First-principles data

rVV10 run on Ga₆P₄SbAs (Cm) finished: mean electron effective mass = 0.08 electron masses
PBEsol run on KTaO3 (Pm-3m) finished: mean electron effective mass = 0.39 electron masses [lab value: electron mass = 0.8 m_e (perovskite, density-of-states, Seebeck coefficient)]
PBE+U run on MnO2 (P42nm) (remark: doubtful) finished: mean electron effective mass = 0.61 electron masses
PBEsol run on Hf₂ZrTiO₈ (I4̄) finished: mean electron effective mass = 2.90 electron masses
AM05 run on SnGe₃SeTe₃ (Cm), +2% biaxial strain in the (001) plane finished: mean electron effective mass = 0.19 electron masses
GLLB-SC run on AgNCO (R3m), on the lattice of NaNCO finished: mean electron effective mass = 0.68 electron masses
PBE+D3(BJ) run on CdHgCl₄ (P4̄m2) finished: mean electron effective mass = 0.30 electron masses
PBEsol+U run on CaBaTi₂O₆ (P4/mmm), on the lattice of CaPbTi2O6 finished: mean electron effective mass = 0.59 electron masses
PBEsol run on MgSiAs₂ (Pna2₁) finished: mean electron effective mass = 0.37 electron masses
PBEsol run on MgGeO2 (P4mm) finished: mean electron effective mass = 0.62 electron masses
r²SCAN run on Li₂ScYS₄ (C2/m), on the lattice of Li2ScBiS4 (remark: doubtful) finished: mean electron effective mass = 0.58 electron masses
r²SCAN run on In₅GaAl₂N₈ (Cm), -3.6% biaxial strain in the (001) plane, other dimensions held finished: mean electron effective mass = 0.15 electron masses
BLYP run on InY₃Al₂N₆ (P3m1) finished: mean electron effective mass = 0.28 electron masses
PBE+D3(BJ) run on ZnSiN₂ (R3m), at 15 GPa finished: mean electron effective mass = 0.44 electron masses
PBE+D3(BJ) run on Ga4TeSeS2 (P3m1) finished: mean electron effective mass = 0.13 electron masses
PBE run on InCrO₃ (R3c) finished: mean electron effective mass = 0.38 electron masses
r²SCAN run on LaLuO₃ (P3m1) finished: mean electron effective mass = 1.13 electron masses
PBEsol run on B₄Sb₃P (P4̄3m) finished: mean electron effective mass = 0.32 electron masses
PBE+D3(BJ) run on Li₂GeTeO₆ (R3), +2% biaxial strain in the (0001) plane finished: mean electron effective mass = 0.55 electron masses
LDA run on PbSrZr₂O₆ (Fm3̄m) finished: mean electron effective mass = 0.36 electron masses
PBE+D3(BJ) run on Na2CO3 (P63/mmc) finished: mean electron effective mass = 0.60 electron masses
r²SCAN run on Si₂GeO₆ (C2), +0.8% biaxial strain in the (001) plane finished: mean electron effective mass = 0.52 electron masses
revPBE+D3(BJ) run on CdZn₂S₃ (P3m1), -1.2% uniaxial strain along [1-100] finished: mean electron effective mass = 0.17 electron masses
PBEsol run on Ge3Si5 (Cm), +1% uniaxial strain along [100] finished: mean electron effective mass = 0.27 electron masses